Zr2Ni2Sn [Cmmm] / DFT (r2SCAN) / largest Ni–ligand distance in the first coordination shell 2.705 angstrom
Co4Ni [Immm], +1.2% (100) biaxial strain / DFT (r2SCAN) / largest Ni–ligand distance in the first coordination shell 2.504 angstrom / relative change in the (100) interplanar spacing -0.709 %
V5Ni [Cmmm] / DFT (r2SCAN) / largest Ni–ligand distance in the first coordination shell 2.998 angstrom
Na2NiZnO4 [P2/m], -1.2% uniaxial strain along [100] / DFT (r2SCAN) / largest Ni–ligand distance in the first coordination shell 1.927 angstrom / mean ε_trans 0.296 %
Co2NiSi3P6 [C2], +1.2% biaxial strain in the (010) plane / DFT (r2SCAN) / largest Ni–ligand distance in the first coordination shell 2.195 angstrom / relative change in the (010) interplanar spacing -1.504 %
MnP-type nickel monosilicide / DFT (r2SCAN) / largest Ni–ligand distance in the first coordination shell 2.695 angstrom
Y2Ni2Ga [Immm], -0.75% (001) biaxial strain / DFT (r2SCAN) / largest Ni–ligand distance in the first coordination shell 2.934 angstrom / relative change in the (001) interplanar spacing 0.924 %
Sc2Ni2Ge [Immm], +1% biaxial strain in the (010) plane / DFT (r2SCAN) / largest Ni–ligand distance in the first coordination shell 2.813 angstrom / relative change in the (010) interplanar spacing -0.695 %